Computed values

compound  symmetry  theory  remark  BeSiP2–BeSiAs2 mixing energy (I-42d endmembers as reference) [meV/atom]
Be2Si2As3P  C2  SOGGA  doubtful: it includes the strain energy of another functional's geometry  3.527